First-principles data

| Compound | Symmetry | System | Method | Result | expt. |
|---|---|---|---|---|---|
| tantalum disulfide | R-3m, #166 | at 2 GPa | r2SCAN+D3(BJ) | lattice parameter a 3.339 angstrom; c-axis length 17.66 angstrom; ρ 7.159 g/cc; average distance from each atom to its closest neighbor 2.457 angstrom; shortest bond length from Ta to its first coordination sphere 2.457 angstrom; longest Ta–neighbour distance in the first coordination sphere 2.457 angstrom | TaS2 (phase not stated) at ambient pressure: density 6.86 g/cm³ |
| zirconium silicon telluride | - | freestanding sheet | r2SCAN | lattice parameter a 3.671 angstrom; average distance from each atom to its closest neighbor 2.788 angstrom; z_max − z_min of the atomic positions 7.078 angstrom; shortest bond length from Si to its first coordination sphere 2.596 angstrom; longest Si–neighbour distance in the first coordination sphere 2.816 angstrom | - |
| HfAg2SO6 | Fm-3m, #225 | at 2.5 GPa | HSE06 | lattice parameter a 7.429 angstrom; ρ 8.461 g/cc; average distance from each atom to its closest neighbor 1.891 angstrom; shortest bond length from Hf to its first coordination sphere 2.060 angstrom; longest Hf–neighbour distance in the first coordination sphere 2.060 angstrom; ΔV/V -1.081 % | - |
| intermetallic W6PtRh | P4/mmm, #123 | uniaxial strain ∥ [001]: -1% | r2SCAN | lattice parameter a 3.979 angstrom; c-axis length 7.843 angstrom; ρ 18.74 g/cc; average distance from each atom to its closest neighbor 2.788 angstrom; shortest bond length from W to its first coordination sphere 2.783 angstrom; longest W–neighbour distance in the first coordination sphere 2.814 angstrom | - |